| Compound | Symmetry | System | Theory | Remark | Result |
|---|---|---|---|---|---|
| intermetallic Ti2In(010) surface | Cmcm, No. 63 | 14.4 Å film | r2SCAN meta-GGA | - | average nearest-neighbor distance 2.779 angstrom; distance between the top and bottom atomic planes of the slab 11.95 angstrom; minimum atomic pair distance r_min 2.682 angstrom |
| hexagonal YGaO3 | P63cm, No. 185 | lutetium substituting for yttrium (LuY) (site 1 of 2), 1 in 6 | HSE06 hybrid DFT | - | theoretical widest band gap in the vicinity of the Fermi level 4.731 eV; theoretical energy gap between occupied and unoccupied states 4.731 eV |
| Ta4SnC2As | P-6m2, No. 187 | neutral carbon vacancy (VC), 32-atom cell | r2SCAN meta-GGA | - | density of states within about 0.4 eV of the Fermi energy 0.372 states/eV per atom |
| Nb3HfV2GeSi2 | Amm2, No. 38 | - | SevenNet-l3i5 (machine-learned potential) | - | bulk modulus B 157 GPa |
| intermetallic NbCo3(0001) surface | R-3m, No. 166 | 14.4 Å film | DFT (PBEsol) | - | E_vac − E_F 4.9 eV |
| hafnium copper silicide (HfCuSi2) | P4/nmm, No. 129 | (100) surface, 9.1 Å film | r2SCAN+SOC | - | surface energy per unit area 2.1 J/m2 |
| Cd7HgS7Se | Cm, No. 8 | neutral cadmium self-interstitial (Cd_i), 32-atom cell, from the pure elements | r2SCAN+D3(BJ)-ATM | - | defect formation energy 0.9 eV |
| ordered In0.5Al0.5Cl3 | C2, No. 5 | atomically thin sheet, 1 layer | MACE-MPA-0+D3(BJ) (machine-learned potential) | - | cleavage energy E_cl 0.2 J/m2 |
| Mn6ZnGeN2 | P4/mmm, No. 123 | neutral zinc-on-germanium antisite (ZnGe), 40-atom cell | PBEsol+DMFT | - | largest long-lived d-shell local moment in the paramagnetic state 3.128 Bohr magnetons; largest instantaneous d-shell magnetic moment 3.388 Bohr magnetons |
| magnesium gold germanide (Mg4Au3Ge) | C2/m, No. 12 | - | DFT (PBEsol) | - | density of states within about 0.4 eV of the Fermi energy 0.286 states/eV per atom |
| hafnium tantalum niobium nitride (HfTa3Nb2N6) | P3m1, No. 156 | neutral hafnium-on-tantalum antisite (HfTa) (site 3 of 3), 48-atom cell | DFT (PBEsol) | - | density of states within about 0.4 eV of the Fermi energy 0.230 states/eV per atom |
| intermetallic MgPdAu6(100) surface | I4/mmm, No. 139 | 10.0 Å film | r2SCAN meta-GGA | - | E_vac − E_F 4.8 eV |
| ZrSe2I2 | - | tellurium substituting for selenium (TeSe) (site 1 of 2) in a sheet, 1 in 12 | r2SCAN meta-GGA | doubtful | ionisation energy 6.0 eV |
| Mg3Zn5O8 | R3m | - | HSE06 hybrid DFT | - | theoretical widest band gap in the vicinity of the Fermi level 2.842 eV; theoretical energy gap between occupied and unoccupied states 2.842 eV |
| fluorite-type PtAl2 | Fm-3m | - | r2SCAN+SOC | - | density of states within about 0.4 eV of the Fermi energy 0.369 states/eV per atom |
| NbIr | P4/mmm | Rh substituting for Nb, 12.5% Rh | HISS | - | density of states within about 0.4 eV of the Fermi energy 0.487 states/eV per atom |
| TiVCSi | Pmm2, No. 25 | - | DFT-LDA | - | density of states within about 0.4 eV of the Fermi energy 0.669 states/eV per atom |
| tin silicide (SnSi5) | Cmc21, No. 36 | indium substituting for silicon (InSi) (site 2 of 5), 1 in 30 | r2SCAN+SOC | - | density of states within about 0.4 eV of the Fermi energy 0.092 states/eV per atom |
| LiAuHg4In2S8 | Pm, No. 6 | - | AK13 | - | reciprocal of the direction-averaged inverse hole effective mass 3.368 m_0 |
| NbMoS2Se2 | - | sheet | WC | - | density of states within about 0.4 eV of the Fermi energy 0.554 states/eV per atom |
| yttrium manganese silicide (YMnSi) | Pnma, No. 62 | neutral silicon-on-manganese antisite (SiMn), 24-atom cell | HSE06 hybrid DFT | - | density of states within about 0.4 eV of the Fermi energy 0.440 states/eV per atom; spin polarisation in the vicinity of the Fermi level -7.44 %; total spin magnetic moment of the cell 3.063 Bohr magnetons; maximum local spin moment 4.126 Bohr magnetons |
| silver copper tin antimonide (Ag11CuSn3Sb) | Pmm2, No. 25 | neutral tin vacancy (VSn) (next to 12 Ag), 32-atom cell, from the pure elements | DFT-LDA | doubtful: it includes the strain energy of another functional's geometry | defect formation energy 1.7 eV |
| ordered Sn0.125Ge0.875Se | Cm, No. 8 | - | HSE06 hybrid DFT | - | theoretical bandgap 1.4 eV |
| Hf3Ti2Se8Te2 | Cm, No. 8 | atomically thin sheet, 1 layer | r2SCAN meta-GGA | - | E_vac − E_F 5.2 eV |